Calculated properties

Crystal & Symmetry & Case & Functional & Remark & Result & experiment \\
\hline
Ag2CrO2 & - & (10-10) thin film, approximately 10 Å thick, with Na on the outermost Ag sites & GGA-PBEsol & - & work function 2.99 eV & - \\
CaRh2B2 & Fddd & (010) surface, 6.9 Å slab & GGA-PBEsol & - & surface energy 1.94 J/m² & - \\
TiAg2 & P6/mmm & (10-11) surface, 11.1 Å slab & GGA-PBEsol & - & surface energy 1.47 J/m² & - \\
Mn2FeAs & F-43m & v_{Mn}^{×} (next to 4 As and 4 Mn), 32-atom host supercell, chemical potentials taken from the elemental phases & mBEEF & doubtful: it includes the strain energy of another functional's geometry & formation energy 4.51 eV & - \\
In4AlP5 & I-4m2 & - & GGA-PBEsol & - & hole mass (harmonic mean over directions) 0.175 m_e; shear modulus (Hill average) 34.64 GPa; Young's modulus (Hill average) 89.30 GPa; elastic constant C11 125.0 GPa; elastic constant C12 32.37 GPa & - \\
CsI2Br & Pnma & (001) surface, 4.8 Å slab & HSEsol & - & electron affinity 3.63 eV & - \\
La2Fe2P2N & C2/m & (110) surface, 6.9 Å slab & PBEsol+DMFT & - & largest lasting moment of a d shell in the paramagnet 0.723 μB; largest instantaneous moment of a d shell 1.906 μB; mass enhancement of the quasiparticles 1.517 & - \\
CaY3 & - & (0001) thin film, film thickness ca. 11 Å, {0001} surface in the underlying hexagonal setting & SG4 & - & work function 3.11 eV & - \\
NbNiGe & Pnma & (100) surface, 12.5 Å slab & r²SCAN & - & density of states within about 0.2 eV of the Fermi level 0.812 states/eV per atom & - \\
BaCuGe3 & I4mm & - & r²SCAN & - & density of states within about 0.2 eV of the Fermi level 0.197 states/eV per atom & - \\
VW2CN2 & P-6m2 & neutral N-on-C antisite, 24-atom cell & BLYP & - & density of states within about 0.4 eV of the Fermi level 0.409 states/eV per atom & - \\
beta-BeO & - & - & B3PW91 & - & calculated widest gap near the Fermi level 9.507 eV; calculated gap between filled and empty levels 9.507 eV & BeO (P63mc): band gap 10.6 eV \\
CsGaSe2 & C2/c & Bi_{Se}, substituted fraction x = 1/16 & GGA-PBEsol & - & net spin moment of the cell 1 μB; largest spin moment on one atom 0.304 μB & - \\
PbMn2Br6 & - & Cl_{Br} (next to 3 Mn) in a sheet, substituted fraction x = 1/18 & BEEF-vdW & - & electron affinity 4.58 eV & - \\
TaRu3Si2 & P4/mmm & - & GGA-PBEsol & - & bulk modulus 276 GPa & - \\
CrSnO2 & R-3m & v_{Sn}^{×}, simulation box of 28 atoms & r²SCAN & - & mean outward shift of the defect site's first shell of neighbours 0.055 Å; largest shift of a host atom 0.213 Å & - \\
CaSc2Cu9 & C2/m & v_{Sc}^{×}, 36-atom host supercell, chemical potentials taken from the elemental phases & HSE06 & doubtful: it includes the strain energy of another functional's geometry & formation energy 1.45 eV & - \\
Mo6Ag & Fmmm & (010) surface, 6.6 Å slab & BEEF-vdW & - & density of states within about 0.2 eV of the Fermi level 0.986 states/eV per atom & - \\
Cu2SiSeTe2 & Cmc2_1 & (010) surface, 10.5 Å slab & HSE06 & - & ionization energy 5.26 eV & - \\
Heusler Co2FeSi & - & Pb_{Fe}, substituted fraction x = 1/8 & r2SCAN-L & doubtful & spin polarisation near the Fermi level -62.05 % & - \\
MgCd2ZnTe4 & R3m & Sb substituting for Te (next to 1 Cd and 3 Zn), 1 in 16 & HSE06 & doubtful: the k-mesh, or the interpolation on it, may be too coarse & calculated widest gap near the Fermi level 1.663 eV & - \\
ScCo2NiC & P4/mmm & Co_{Sc}^{×}, 30-atom host supercell, chemical potentials taken from the elemental phases & r²SCAN & doubtful: it includes the strain energy of another functional's geometry & formation energy 2.13 eV & - \\
In2Al2AsSb3 & P1 & (010) surface, 4.4 Å slab & HSE12s & - & calculated band gap 1.92 eV & - \\
AgCu3Al3 & R3m & (11-20) surface, 6.9 Å slab & r²SCAN & - & surface energy 1.17 J/m² & - \\